DFT results

According to SevenNet-l3i5 (machine-learned potential), Ag2GeO3 [Cmc21] has a formation energy of -0.8 eV per atom.